First-principles data

| Compound | Symmetry | Case | Theory | Remark | Electron work function [eV] | experiment |
|---|---|---|---|---|---|---|
| Ti2SnS3Se3 | - | sheet | DFT (PBEsol) | doubtful | 5.53 | - |
| Si3C | - | slab model of the (11-20) surface, thickness ≈ 8 Å, Sn substituted for the outermost Si | DFT (PBEsol) | - | 4.11 | - |
| B19 MoIr | Pmma | (100) surface, 6.7 Å film | r²SCAN+rVV10 | - | 5.03 | - |
| Pb3GeSn2 | Imm2 | (010) surface, 20.9 Å film | PBEsol+D3(BJ) | - | 4.16 | - |
| MoCoSi | Pnma | (100) surface, 12.1 Å film | DFT (PBE) | - | 4.78 | - |
| C49 TiSi2 | Cmcm | (001) surface, 5.4 Å film | DFT (PBEsol) | - | 4.36 | TiSi2 (Fddd): work function = 3.95 eV |
| tetragonal ordered Al0.75In0.25 | No. 139 | (100) slab, 8.4 Å slab | DFT-LDA | - | 4.41 | - |
| C40 CrSi2 | P6222 | (0001) surface, 8.4 Å film | DFT (PBEsol) | - | 4.29 | CrSi2 (P6222): work function = 3.78 eV |
| Fe | - | slab model of the (001) surface, thickness ≈ 13 Å, Ta substituted for the outermost Fe | WC | - | 4.44 | - |
| monoclinic ordered Ta0.5Nb0.5S0.25Se1.75 | No. 8 | free-standing 2D crystal, 1L nanosheet | DFT (PBEsol) | doubtful | 4.85 | - |
| orthorhombic ordered W0.5Mo0.5N | No. 25 | (110) slab, 9.1 Å slab | RPBE | - | 3.66 | - |
| magnesium manganese germanide MgMnGe | - | slab model of the (001) surface, around 13 Å in thickness | DFT-LDA | - | 3.70 | - |